DFT results

We ran r2SCAN shifted to the HSE06 gap on ErMoB₄ (Pbam, No. 55) and found that its refractive index at 589 nm (along a) is 3.69, its refractive index at 589 nm (along b) is 3.98 and its refractive index at 589 nm (along c) is 3.85. When MgZrPt (Pnma, No. 62) is calculated with DFT (r2SCAN), the resistivity times mean free path along worst axis is 20.6 ×10⁻¹⁶ Ω m². We ran DFT (r2SCAN) on Mn₂Al₃ (P-1, No. 2) and found that its nearest neighbours (Mn–Al) is 2.59 Å and its nearest neighbours (Al–Al) is 2.67 Å. When Rb₂PbBi₂ (C2/m, No. 12) is calculated with r2SCAN+rVV10, the mean Bader charge (Rb) is 0.72 e, the mean Bader charge (Pb) is -0.05 e and the mean Bader charge (Bi) is -0.69 e.